Simulation summary

compound	symmetry	system	method	remark	result
hexagonal lanthanum(III) oxide	-	Zr–H defect pair (Zr_La–H_i), charge +1, spin 1/2, about C1 symmetry, nucleus: Zr with 5 O at 2.05 to 2.22 Å and 1 H at 2.42 Å, part of the defect, 2.42 Å from the atom with the most spin	PBEsol on HSE06 geometries	hardly checked against measurements for such a metal; this charge is never the stable one; the orbital term is left out, and may be large; the isotropic part lacks core polarization	b(⁹¹Zr) (axial hf coupling, A∥ = a + 2b) -18.1 MHz
4H-carborundum	-	Si–C defect pair (Si_C–C_i), 4H polytype, charge +1, spin 1/2, on the quasi-cubic site of C, about Cs symmetry, nucleus: Si with 4 C at 1.85 to 1.88 Å, 2.76 Å from the atom with the most spin, mean of 2 alike	DD-PBE0 on HSE06 geometries	this charge is never the stable one; the isotropic part lacks core polarization	²⁹Si isotropic hyperfine coupling constant -88.5 MHz; ²⁹Si anisotropic HFCC A_aniso (A∥ = A_iso + 2A_aniso) -8.46 MHz
monoclinic ZrO2	P21/c	Ba on Zr's site, charge -1, spin 1/2, about C1 symmetry, nucleus: O with 2 Zr at 2.01 to 2.08 Å, 1 O at 2.05 Å and 1 Ba at 2.46 Å, 2.05 Å from the atom with the most spin	hybrid DFT (HSE06)	this charge is never the stable one	¹⁷O principal hyperfine coupling constant (smallest in magnitude) 8.17 MHz; intermediate-magnitude principal value of the ¹⁷O hyperfine tensor 9.89 MHz; largest-magnitude principal value of the ¹⁷O hyperfine tensor -214 MHz; core-polarization contribution to the ¹⁷O isotropic hyperfine coupling constant 64.2 MHz
amorphous In-Ga-Zn oxide (In:Ga:Zn = 1:2:1)	-	Zn atom (bonded to 3 O; 3.40 Å from the defect) at an O vacancy holding two H (charge 0; as two H on metals; the missing O was bonded to 2 Ga and 1 Zn; nearest metals Zn at 1.7 Å, Ga at 1.9 Å, Ga at 2.1 Å, Ga at 3.1 Å and Zn at 3.3 Å)	LAK on r²SCAN geometries	such values missed their lab check; a learned potential made the glass	⁶⁷Zn NQCC (C_Q) 55.3 MHz
amorphous Ga-Zn-O with Ga:Zn = 1:5	-	O atom (bonded to 1 Ga and 3 Zn at 1.84 to 2.09 Å), defect-free, quenched sample 6	r²SCAN with semicore states	such values missed their lab check; a learned potential made the glass; the sign means little, as η is near 1	NQCC C_Q for ¹⁷O 3.12 MHz
amorphous Ta2O5 with 4.7 OH per nm²	-	Cl atom (bonded to Ta of the surface; accepting an H bond from O) of reacted HCl (split into Cl (on Ta) and H (on O)), coverage 0.79 per nm²	HSE06 ΔSCF on r²SCAN+rVV10 geometries	not checked against measurements; one small patch, and a learned potential made the glass; the surface is metastable, as it has a lower form; other products may be lower	Cl 2p3/2 core-level shift (CLS) from the line of Cl bound to H in gas-phase HCl -4.48 eV
amorphous indium gallium zinc oxide with an atomic ratio of In:Ga:Zn = 2:1:2	-	O atom (of a hydroxyl; neighbours Zn at 1.96 Å (which has 4 O), Zn at 1.96 Å (4 O), Zn at 2.19 Å (5 O); H at 0.978 Å; 0.98 Å from the defect) at interstitial H (charge +1; as a hydroxyl; nearest metals Zn at 2.4 Å, Zn at 2.5 Å, Zn at 2.5 Å, In at 2.6 Å and In at 3.0 Å)	LAK ΔSCF on r²SCAN geometries	a learned potential made the glass; includes a lasting rearrangement of the glass; without the cell's charged background, about 0.2 eV higher per unit of positive charge	O 1s XPS binding energy shift vs. the mean over O atoms in the defect-free film 1.53 eV
the reaction Si3H8* → SiH3SiHSiH3* + H* on Si-terminated IrSi(011) (axes b < a < c) precovered with 2.5 CH2CHCH2 per nm²	-	1.57 nm² cell	harmonic transition-state theory on RPBE//rev-vdW-DF2	the layer rearranges into a higher form than its reference, and a lower one may exist; an adsorbate has partly split	log10(k_rev/s⁻¹) at 300 °C, per site at unit coverages -6.8